loss of one H atom from adsorbed CH₃OH to the Ru(101̄1) surface, leaving CH₂OH* and H*
functional: harmonic transition-state theory on rev-vdW-DF2
remark: this method missed its lab check on barriers
log10 of the forward rate constant in s⁻¹ (200 °C): 7.8
log10 of the forward rate constant in s⁻¹ (300 °C): 8.5
log10 of the forward rate constant in s⁻¹ (400 °C): 9.0
log10 of the backward rate constant in s⁻¹ (300 °C, per site at unit coverages): 4.5
log10 of the reaction probability per collision from the gas (300 °C): -0.8

clean (111) surface of platinum, reaction Ru(chd)(CO)3 → C9H7O3Ru* + H* (by C-H scission; Ru(chd)(CO)3 = tricarbonyl(1,3-cyclohexadiene)ruthenium), 1.07 nm² surface unit cell, gas-phase pressure of 10 Pa
functional: transition-state theory on r2SCAN+rVV10
remark: this method missed its lab check on sticking probabilities; its electronic state is in doubt; the adsorbed molecule has a nearly broken bond; with estimated vibrations
Arrhenius activation energy of the reaction from the adsorbed state (250 °C): 0.60 eV
log10 of the prefactor of the reaction from the adsorbed state in s⁻¹ (250 °C): 13.0
log10 of the rate constant of the reaction from the adsorbed state in s⁻¹ (250 °C): 7.3

the gas-phase ion-pair formation e⁻ + MnO3 → MnO2⁺ + O⁻ + e⁻
functional: PBE0-D3(BJ)//ωB97X-D3(BJ)
remark: not checked against measurements; the double hybrid and the other functionals disagree; a ground state's spin is unsure
thermochemical threshold energy at 0 K: 12.44 eV

diamond cubic Si (Fd-3m), C on Si's site next to interstitial H, net spin 0 μB at charge +1 and 1 μB at charge 0
functional: DD-r2SCAN + one-dimensional multiphonon theory with HSE06 coupling
remark: such values missed their lab check badly, and real capture can be far faster
direct multiphonon capture cross-section at 300 K (hole capture at charge 0): 1.3e-15 cm²